Computed values

Compound; System; Functional; Remark; Result
the aqueous equilibrium [Ag(H2O)5]⁺ + NO3⁻ ⇌ [Ag(NO3)(H2O)3] + 2 H2O; ligand, in any protonation state: nitrate; ωB97M-V/C-PCM//B3LYP-D4 with no outer waters; "the same calculation in ωB97M-V/SMD missed its lab check; a structure keeps a stray imaginary mode"; log10 of the binding constant at 25 °C 1.2
amorphous InGaZnO4; "O atom (bonded to 1 In and 2 Ga; 3.88 Å from the defect) at interstitial H (charge +1; as a hydroxyl; nearest metals Ga at 2.4 Å, Zn at 2.5 Å, Zn at 2.7 Å, Zn at 2.8 Å and Ga at 2.9 Å)"; HSE06 on r²SCAN geometries; "such values missed their lab check; a learned potential made the glass; includes a lasting rearrangement of the glass"; quadrupole coupling C_Q of ¹⁷O 5.87 MHz
bare platinum(111); "tetrakis(dimethylamido)hafnium adsorbed on a full inhibitor layer of aniline (bound by aniline → aniline*; 1.8 per nm²), less one molecule per cell,, supercell area of 1.67 nm²"; rev-vdW-DF2//r²SCAN+rVV10; not checked against measurements; molecular adsorption energy (negative if bound) -1.95 eV
amorphous HfO2 surface with an OH density of 6.7 nm⁻²; "reaction O-H* + HfCl4 → O-HfCl3* + HCl at a full inhibitor layer of trimethoxy(phenyl)silane (bound by SiPh(OMe)3 + H* → SiC8H11O2* + CH4O; 2.5 per nm²), cell footprint 1.19 nm², gas pressure set to 10 Pa"; transition-state theory on ωB97M-V//r²SCAN+rVV10; "not checked against measurements; an unconfirmed saddle; one patch of a glass that a learned potential made; other bonds change too; with estimated vibrations"; "log10 of the net rate per site in s⁻¹, ignoring competing reactions (150 °C) -4.7; log10 of the net rate per site in s⁻¹, ignoring competing reactions (250 °C) -4.1; log10 of the net rate per site in s⁻¹, ignoring competing reactions (350 °C) -3.7"